First-principles data

## Fr2SnAs2S6 [P-3m1]
r2SCAN+rVV10 results
enthalpy of formation: -0.75 eV atom⁻¹